Simulation summary

NiSi (nickel monosilicide) (Pmmn, orthorhombic), (001) slab, terminated by Ni over Si / r²SCAN / work function 4.14 eV; vs observed: NiSi (Pnma): work function 4.7 eV